compound	space group	case	functional	remark	result
H2InIBr4	P1, triclinic	-	HSE06+D3(BJ)	-	calculated energy band gap 3.53 eV
Ta6WPt	I4/mmm	-	r²SCAN	without LO-TO splitting	maximum zone-center phonon frequency (no LO-TO splitting) 193 cm-1
ordered Rb0.5Cs2.5P	P3m1, trigonal	-	DFT-LDA	-	D(E) averaged from about 0.2 eV below to about 0.2 eV above EF 0.547 states/eV per atom
ordered ZnS0.2Se0.8	R3m, rhombohedral	-	r²SCAN	-	lowest optical phonon frequency at Γ (imaginary shown as negative) 39.21 cm-1; ⟨ε∞⟩ 6.209; n∞ (orientational average) 2.492
Zn2YSi2	P4/mmm, tetragonal	-	optB88-vdW	-	average volume per atom 17.7 A^3/atom
hexagonal Fe3Sn	-	+0.5% uniaxial strain along [1-100]	PET-OMat-S (machine-learned potential)	without LO-TO splitting	maximum zone-center phonon frequency (no LO-TO splitting) 266 cm-1
In3GaTe10	Cm	-	r²SCAN+D3(BJ)	-	average nearest-neighbor distance around In (CN = 4) 2.822 Å; average nearest-neighbor distance around Ga (CN = 4) 2.675 Å
LiScSn2O6	R3, rhombohedral	-2.4% uniaxial strain along [0001]	GGA-PBEsol	without LO-TO splitting	maximum zone-center phonon frequency (no LO-TO splitting) 680 cm-1
In2SnO5	Cmcm, orthorhombic	-	DD-RSH-CAM+SOC	-	calculated smallest direct gap 4.413 eV
CaRuIrSi2	I-4m2	-	DFT-LDA	-	average volume per atom 16.3 A^3/atom
LiScS2	P-3m1, trigonal	-	rev-vdW-DF2	-	average volume per atom 17.8 A^3/atom
Cd3Zn3SeTe5	P3m1, trigonal	at 1 GPa	GGA-PBEsol	without LO-TO splitting	maximum zone-center phonon frequency (no LO-TO splitting) 221 cm-1